Computed values

According to rev-vdW-DF2, the reaction CH3CH2CHC* → CH2CH2CHC* + H* on Ru(0001) has a r(C···H) of the scissile bond in the transition structure of 1.58 Å, a magnitude of the imaginary frequency at the transition state in the rigid-slab approximation of 986 cm⁻¹, a q<sub>ads</sub>(TS), net Bader charge of -0.64 e and a ZPE correction to E<sub>a</sub>,fwd of -0.15 eV.

At the rev-vdW-DF2 level, the reaction CH3CH* → CH2CH* + H* on Mo(111) shows a r(C···H) of the scissile bond in the transition structure of 1.53 Å, a magnitude of the imaginary frequency at the transition state in the rigid-slab approximation of 876 cm⁻¹, a q<sub>ads</sub>(TS), net Bader charge of -0.91 e and a ZPE correction to E<sub>a</sub>,fwd of -0.11 eV.

According to rev-vdW-DF2, CHNH(ads) → CNH(ads) + H(ads) on the Rh(111) surface has a r(C···H) of the scissile bond in the transition structure of 1.42 Å, a magnitude of the imaginary frequency at the transition state in the rigid-slab approximation of 603 cm⁻¹, a q<sub>ads</sub>(TS), net Bader charge of -0.33 e and a ZPE correction to E<sub>a</sub>,fwd of -0.17 eV.

According to rev-vdW-DF2, the reaction cyclo[CH2CH2CH2CH2CH2CH]* → cyclo[CH2CH2CH2CH2CHCH]* + H* on Al-terminated γ-TiAl(110) has a r(C···H) of the scissile bond in the transition structure of 1.47 Å, a magnitude of the imaginary frequency at the transition state in the rigid-slab approximation of 1053 cm⁻¹, a q<sub>ads</sub>(TS), net Bader charge of -0.86 e and a ZPE correction to E<sub>a</sub>,fwd of -0.17 eV.

At the rev-vdW-DF2 level, the decomposition of surface-bound CH<sub>3</sub>CH(CH<sub>3</sub>)OH to surface-bound CH<sub>3</sub>CH(CH<sub>2</sub>)OH and H on Ir(111) with 11.6 coadsorbed F atoms per nm² (1.03 nm² surface supercell) shows a r(C···H) of the scissile bond in the transition structure of 1.59 Å, a magnitude of the imaginary frequency at the transition state in the rigid-slab approximation of 801 cm⁻¹, a q<sub>ads</sub>(TS), net Bader charge of 0.44 e and a ZPE correction to E<sub>a</sub>,fwd of -0.11 eV.

At the rev-vdW-DF2 level, the reaction CH3CHCH* → CH3CCH* + H* on Co/Si-terminated CoSi(100) (remark: a much lower path may exist) shows a r(C···H) of the scissile bond in the transition structure of 1.61 Å, a magnitude of the imaginary frequency at the transition state in the rigid-slab approximation of 648 cm⁻¹, a q<sub>ads</sub>(TS), net Bader charge of -1.05 e and a ZPE correction to E<sub>a</sub>,fwd of -0.18 eV.

According to rev-vdW-DF2, the reaction cyclo[CCHCHCHCH]* → cyclo[CCCHCHCH]* + H* on Si-terminated ZrSi2(021) (axes c < a < b) has a r(C···H) of the scissile bond in the transition structure of 1.52 Å, a magnitude of the imaginary frequency at the transition state in the rigid-slab approximation of 1017 cm⁻¹, a q<sub>ads</sub>(TS), net Bader charge of -1.91 e and a ZPE correction to E<sub>a</sub>,fwd of -0.23 eV.

At the rev-vdW-DF2 level, the reaction Co(EtCp)2* → Co(cyclo[C(CHCH3)CHCHCHCH])(EtCp)* + H* on Co(0001) shows a r(C···H) of the scissile bond in the transition structure of 1.48 Å, a magnitude of the imaginary frequency at the transition state in the rigid-slab approximation of 808 cm⁻¹, a q<sub>ads</sub>(TS), net Bader charge of -0.14 e and a ZPE correction to E<sub>a</sub>,fwd of -0.16 eV.